DFT results

r2SCAN shifted to the HSE06 gap run on ZnNpO4 (Cmmm) finished: refractive index at long wavelengths = 2.22, electronic permittivity = 4.93, refractive index at 589 nm = 2.30, birefringence at long wavelengths = 0.278, birefringence at 589 nm = 0.317, Abbe number = 21